Compound & Space group & System & experiment & Method & Remark & Result \\
\hline
ordered Hg0.5Cd0.5Se0.5Te0.5 & #156 & uniaxial [1-100] strain of +2.4% & - & r²SCAN & - & energy relative to the unstrained structure 1.943 meV per atom; uniaxial stress σ (positive in tension) 0.903 GPa \\
neon & #225 & under 4.5 GPa & Ne (solid) at ambient pressure: exciton binding energy 4.22 eV (n=1 bulk exciton, J=3/2, gap minus n=1 energy) & HSE06+BSE & - & binding energy of the lowest zero-momentum exciton 3.436 eV; photon energy of the first optically allowed exciton resonance 12.11 eV; n_BSE(589 nm) 1.206 \\
PbGeTe6 & #123 & - & - & MACE-MPA-0 (machine-learned potential) & - & V/N 32.1 Å³ per atom \\
Ba5V5O14 & #164 & - & - & vdW-DF2 & - & max. atomic spin moment m_s 1.756 Bohr magnetons \\
Ba4GaTaO8 & Cmmm & - & - & MACE-MPA-0 (machine-learned potential) & - & softest optical mode frequency at q = 0 (negative if unstable) 70.85 cm⁻¹ \\
Mn3Fe3Co2Ni2 & #99 & - & - & SOGGA & doubtful & electronic DOS in a window of about ±0.2 eV centered on the Fermi energy 1.316 states/eV per atom; spin polarization near the Fermi level 21.99 %; max. atomic spin moment m_s 2.293 Bohr magnetons \\
CaRhBr6 & #148 & - & - & r²SCAN & - & computed bandgap 0.00 eV \\
Rb2AsGeH & #11 & - & - & PBEsol & without LO-TO splitting & highest optical phonon frequency at Γ 1545 cm⁻¹ \\
ordered In0.5Al0.5P0.5Sb0.5 & #17 & - & - & PET-MAD-S 1.6 (machine-learned potential) & - & θ_D^el 277.7 K \\
TiPtNiCd & #119 & - & - & LAK & doubtful: it includes the strain energy of another functional's geometry & heat of formation -0.37 eV atom⁻¹ \\
HfTe & #194 & - & - & OFR2 & - & heat of formation -0.66 eV atom⁻¹ \\
SrCu4Sn2 & #140 & +1.2% biaxial strain parallel to (001) & - & HSE06 & - & computed bandgap 0.00 eV \\
CePt2Zn3 & #191 & - & - & PBEsol+SOC & - & net magnetization 0.05 Bohr magnetons per atom \\
MgPb3S4 & C2/m & +2% biaxial strain in the (001) plane & - & HSE06 & - & electron effective mass m* 0.27 m₀ \\
Ru3CoAl4 & I4/mmm & +1.5% biaxial strain in the (110) plane & - & LDA & - & V/N 12.7 Å³ per atom \\
SrMnSn3 & #221 & in the unit cell of SrMnGa3 & - & r²SCAN & - & net magnetization 0.42 Bohr magnetons per atom \\
SrIrPd & Imma & - & - & r²SCAN & - & V/N 19.5 Å³ per atom \\
Cd2Pb2SeTe3 & Fmm2 & - & - & PET-OMAD-S (machine-learned potential) & - & V/N 38.1 Å³ per atom \\
TiSi3TaC5 & P3m1 & - & - & r²SCAN & - & heat of formation -0.22 eV atom⁻¹ \\
Ti5Si & #189 & under 5 GPa & - & LAK & - & electronic DOS in a window of about ±0.2 eV centered on the Fermi energy 0.945 states/eV per atom \\
NiPd8In5 & #38 & - & - & SOGGA & - & electronic DOS in a window of about ±0.4 eV centered on the Fermi energy 0.445 states/eV per atom \\
ordered Mo0.5W0.5Ir3Ge4 & #146 & under 12 GPa & - & r²SCAN & - & electronic DOS in a window of about ±0.4 eV centered on the Fermi energy 0.464 states/eV per atom \\
Rb2PuO2Cl4 & C2/m & +1.6% biaxial strain in the (001) plane & - & r²SCAN & - & max. atomic spin moment m_s 1.621 Bohr magnetons; energy relative to the unstrained structure 1.059 meV per atom; ⟨σ_∥⟩ (tension positive) 0.378 GPa \\
Ni5Al6 & #71 & +2% biaxial strain parallel to (001) & - & HSE06 & - & electronic DOS in a window of about ±0.4 eV centered on the Fermi energy 0.292 states/eV per atom \\
Ca5Pt4 & C2/m & +0.75% biaxial strain in the (001) plane & - & r²SCAN & doubtful: the k-mesh, or the interpolation on it, may be too coarse & electronic DOS in a window of about ±0.2 eV centered on the Fermi energy 0.255 states/eV per atom \\
NaLiZnO2 & #156 & - & - & r²SCAN & - & computed bandgap 2.33 eV \\
SnZnSSe & #59 & - & - & PBEsol & - & heat of formation -0.42 eV atom⁻¹ \\
Cd5Cu & #123 & - & - & PET-OMAD-S (machine-learned potential) & - & V/N 18.8 Å³ per atom \\
BeZn3S2Se2 & #160 & - & - & PBEsol & - & cell length a 3.801 angstrom; c-axis lattice parameter 37.29 angstrom; density 4.562 g cm⁻³; mean nearest-neighbor separation 2.275 angstrom \\
Pb3SeTe2 & I4/mmm & - & - & revTPSS & - & energy at which optical absorption first reaches 10 per micrometre 1.328 eV; reflectance R at λ = 589 nm 65.02 %; RI at 589 nm 6.266; k at 589 nm 4.342; RI at 193 nm 1.189; k at 193 nm 1.800 \\
La2OsRhSi4 & Amm2 & -1% uniaxial strain along [100] & - & PBEsol & - & V/N 18.6 Å³ per atom \\
PdHBr6 & #12 & - & - & r²SCAN+D3(BJ) & - & density 4.687 g cm⁻³; mean nearest-neighbor separation 2.178 angstrom; cell length a 6.511 angstrom; b lattice parameter 11.45 angstrom; c-axis lattice parameter 6.318 angstrom; cell angle beta (conventional cell) 118.0 deg \\